Calculations on a regular O atom near the interface of amorphous HfO2 on amorphous InGaZn4O7 (4.0 Å into the amorphous InGaZn4O7 from interface 2, total charge +1, reaction: O-H → H on another O, sought towards the channel's middle) with HISS (remark: one path at one site in one model; not checked against measurements) yield an energy barrier from the initial state to the transition state of 0.37 eV, a reverse activation energy of 0.24 eV and an EFS − EIS of 0.12 eV.

Calculations on a S substitutional complexed with a B substitutional in diamond cubic Si (Fd3̄m, no. 227) (charge 0, spin 1/2, about C3v symmetry, nucleus: Si with 1 B at 2.02 Å and 3 Si at 2.36 to 2.38 Å, 2.02 Å from the atom with the most spin, mean of 3 alike) with HSE06 (remark: probably depends on the cell's size) yield a net unpaired spin inside the atomic Voronoi polyhedron of 0.013 electrons, a s-projected spin magnetization within the atom's PAW sphere of -0.002 electrons, a l = 1 component of the spin population in the atom's PAW sphere of -0.006 electrons and a Nd↑ − Nd↓ in the atom's PAW sphere of 0.006 electrons.